According to MS-PBEl, InScLa(001) surface (space group P4/nmm) (film thickness 7.8 Å) (remark: doubtful: it includes the strain energy of another functional's geometry) has a surface formation energy of 0.52 J m-2. At the mBJ level, Mn substituting for Cd in CdCN2 (space group R-3m) (25% Mn) shows a net spin magnetisation per cell of 5 Bohr magnetons and a largest local spin magnetic moment μ_spin of 4.498 Bohr magnetons. At the r2SCAN+rVV10+SOC level, sulfur-site chlorine (Cl_S) (site 3 of 3) in MoW₃S₃Te₅ (space group P1) (1/6 substitution) (remark: doubtful: it includes the strain energy of another functional's geometry) shows a substitution energy E_sub of 1.13 eV. At the r²SCAN level, phosphorus-site silicon (Si_P) in Cu₄CaP₂ (space group R3̄m) (1/8 substitution) shows a length of lattice vector a of 3.996 Å, a length of lattice vector c of 22.51 Å, a ⟨d⟩ from the doped site to its 4 NNs of 2.367 Å and a relative change in volume per atom of 0.701 %.